{"compound": "Sr2AgGa2", "space_group": "Amm2", "method": "r2SCAN", "width of the hyperbolic frequency range [eV]": 0.00, "absorptive part ε_2 of the interband dielectric function averaged from 800 to 2500 nm": 31}
{"compound": "Co8Mg", "space_group": "#139", "method": "r2SCAN", "width of the hyperbolic frequency range [eV]": 0.00, "absorptive part ε_2 of the interband dielectric function averaged from 800 to 2500 nm": 46}
{"compound": "GePd2SiSr", "space_group": "#107", "method": "r2SCAN", "width of the hyperbolic frequency range [eV]": 0.00, "absorptive part ε_2 of the interband dielectric function averaged from 800 to 2500 nm": 23}
{"compound": "AlGa4Zn", "space_group": "#15", "method": "r2SCAN", "width of the hyperbolic frequency range [eV]": 0.00, "absorptive part ε_2 of the interband dielectric function averaged from 800 to 2500 nm": 80}
{"compound": "Ni2IrTe6", "space_group": "P-31m", "method": "r2SCAN+rVV10", "width of the hyperbolic frequency range [eV]": 0.00, "absorptive part ε_2 of the interband dielectric function averaged from 800 to 2500 nm": 31}
{"compound": "Ni2RuZn", "space_group": "#123", "method": "r2SCAN", "width of the hyperbolic frequency range [eV]": 0.00, "absorptive part ε_2 of the interband dielectric function averaged from 800 to 2500 nm": 61}
{"compound": "Sc2YZr", "space_group": "#38", "method": "r2SCAN", "width of the hyperbolic frequency range [eV]": 0.00, "absorptive part ε_2 of the interband dielectric function averaged from 800 to 2500 nm": 30}
{"compound": "AlLa2Pd", "space_group": "#160", "method": "r2SCAN", "width of the hyperbolic frequency range [eV]": 0.00, "absorptive part ε_2 of the interband dielectric function averaged from 800 to 2500 nm": 41}